PBEsol predicts that Li$_{2}$BeSiO$_{4}$ (lithium beryllium silicate) [Pc, No. 7] has a distance from oxygen to the closest atom in its first coordination shell of 1.639 Å and a maximum distance from O to its first-shell neighbors of 1.659 Å. PBE predicts that FePd$_{2}$LiO$_{4}$ [C2/m, No. 12] has a distance from oxygen to the closest atom in its first coordination shell of 1.849 Å and a maximum distance from O to its first-shell neighbors of 2.018 Å.